First-principles data

Task: estimate the the study of a defect (r2SCAN, against HSE06's band edges) result for substitutional chlorine on the sulfur site (Cl_S) in Cd4SeS3 [R-3m].
Answer: E_form (mid-gap Fermi level, growth conditions favoring the defect) -0.79 eV

Q: What does r2SCAN+rVV10 give for potassium diselenide (K2Se2) [P-62m] (remark: with most of the surface rearranged)?
A: The mean surface energy of the equilibrium morphology is 0.32 J m⁻², the fraction of the Wulff shape covered by the predominant {hkl} family is 48 %, the Wulff shape flatness is 1, the Wulff shape elongation is 1.02, the sphericity of the Wulff shape is 0.94 and the ΔE_f (5 nm particle) is -1.025 eV/atom.

Q: What does r²SCAN give for the (0001) surface of Cu5Sb4Te5 [R3m]?
A: The specific surface energy is 0.24 J m⁻².

Task: estimate the BEEF-vdW, on RPBE's structures result for a (100)-oriented surface of Ag2NiAlO4 [P2/m] (slab: large).
Answer: O adsorption energy (BEEF-vdW) 2.79 eV, BEEF-vdW adsorption energy of OOH 3.61 eV and ΔΔE_ads(O − OOH) from DFT with BEEF-vdW -0.82 eV

Q: What does a search for hops corrected in HSE06 (with a learned potential, which alone relaxed some or all structures) give for Ni2Sc2O7 [Fd-3m] (ion: Cu, by: interstitial, directions: 1)?
A: The lowest barrier to long-range interstitial Cu migration with the HSE06 hybrid functional is 2.15 eV.

Task: estimate the r²SCAN result for a (111)-oriented surface of Cu4Pd12S7 [I-43m] (remark: on the S side of (111), with the saddle 0.31 eV below the gas).
Answer: r2SCAN activation energy for H2 dissociation from the gas phase 0 eV

Q: What does r2SCAN+U give for Li10Co(AsO4)4 [Pm]?
A: The D_calc is 3.37 g/cm³ and the energy relative to competing phases is 29 meV per atom.

Q: What does r²SCAN give for gadolinium(III) oxide (Gd2O3) [Cmce]?
A: The D_calc is 8.39 g/cm³, the energy relative to competing phases is 105 meV per atom and the cohesive energy (E_coh) is 6.93 eV/atom.
Experiment gives Gd2O3 (cubic D5_3, Ia-3) a density of 7.407 g/cm³.

Task: estimate the r²SCAN result for La2LuZr4S10 [Cmcm].
Answer: atomic volume 21.2 Å3/atom

Task: estimate the rev-vdW-DF2 result for HgC12F23 [P-1].
Answer: atomic volume 13.6 Å3/atom

Q: What does r²SCAN give for Hf5Tl2B8 [P-6m2]?
A: The heat of formation is -0.82 eV/atom.

Q: What does r2SCAN+rVV10 give for Sr2Cd2As2S [R-3m]?
A: The K_0 is 55 GPa.

Q: What does HSE06 give for NaCu2Mn2V3O12 [C2/c]?
A: The calculated energy band gap is 0.90 eV.

Q: What does r2SCANh give for Cs7AgSn8I8O48 [P3]?
A: The atomic volume is 18.2 Å3/atom.

Q: What does r²SCAN give for BaLaGa3O7 [Cmm2]?
A: The modulus of elasticity in shear is 45 GPa and the E-modulus is 117 GPa.

Task: estimate the DD-RSH-CAM with spin-orbit coupling result for In5Ga2N7 [P2_1].
Answer: calculated energy band gap 1.25 eV

Q: What does r²SCAN give for ZrTa2 [P-3m1]?
A: The D_calc is 12.89 g/cm³, the energy relative to competing phases is 129 meV per atom, the cohesive energy (E_coh) is 7.08 eV/atom and the total density of states (TDOS) at E_F is 1.47 per eV per atom.

Task: estimate the learned potential, on a structure that it relaxed and DFT didn't result for the (122) surface of HfTi2Ir5 [Amm2].
Answer: ML-potential ΔE_ads(CO) on the ML-relaxed, not DFT-relaxed, structure -2.12 eV

Q: What does r²SCAN give for Zr3SiB4 [P-6m2]?
A: The net spin moment is 0.00 μB/atom.

Task: estimate the r²SCAN result for Ta5W17GaTe [I4mm].
Answer: mean surface energy of the equilibrium morphology 0.47 J m⁻², fraction of the Wulff shape covered by the predominant {hkl} family 89 %, Wulff shape flatness 15.74, Wulff shape elongation 1 and sphericity of the Wulff shape 0.34

Task: estimate the r2SCAN, with faces that a learned potential relaxed and DFT didn't result for BaLa2W6Si6C3 [P4/mmm].
Answer: E_form of a 5 nm particle from MLFF-relaxed slabs not re-relaxed in DFT -0.093 eV/atom

Q: What does r²SCAN give for La2BiO2 [I4/mmm]?
A: The D_calc is 7.28 g/cm³, the energy relative to competing phases is -101 meV per atom, the cohesive energy (E_coh) is 6.09 eV/atom and the total density of states (TDOS) at E_F is 0.15 per eV per atom.

Task: estimate the r2SCAN+rVV10 result for potassium tetrachlorostannate(II) (K2SnCl4) [Cc].
Answer: modulus of elasticity in shear 8 GPa and E-modulus 20 GPa

Task: estimate the r2SCAN+U result for K3MoO5 [P-3m1].
Answer: modulus of elasticity in shear 14 GPa and E-modulus 35 GPa